Calculated properties

Calculations on a Ga atom (bonded to 4 O; 3.03 Å from the defect) at interstitial H (charge +1; as a hydroxyl; nearest metals In at 2.6 Å, In at 2.7 Å, Ga at 3.0 Å, Ga at 3.1 Å and Zn at 3.1 Å) in amorphous InGaZnO4 of low density (5.24 g/cm³) with r2SCAN (remark: not checked against measurements; a learned potential made the glass; without the cell's charged background, about 0.2 eV higher per unit of positive charge; with the core hole its sign may differ) yield an initial-state gallium 1s core-electron binding energy minus its mean value in the film without defects of 0.14 eV and an initial-state Ga 1s core-level binding energy shift relative to the same atom in the defect-free structure of -0.03 eV.